{"formula": "Cu1 Hg1 Zr4 (101)", "sg": "P4/mmm", "case": "9.3 Å slab", "xc": "vdW-DF-cx", "density of electronic states g(E) within roughly 0.2 eV on either side of the Fermi level [states/eV per atom]": 1.044}